DFT results

Compound & Space group & Method & Remark & PtCo₅Al₆–PtRh₅Al₆ mixing energy (Cmmm endmembers as reference) [meV per atom] \\
\hline
Al₆CoPtRh₄ & Amm2, #38 & GAM & doubtful: it includes the strain energy of another functional's geometry & 10.60 \\
Al₆Co₂PtRh₃ & Cmmm, #65 & GAM & doubtful: it includes the strain energy of another functional's geometry & 4.934 \\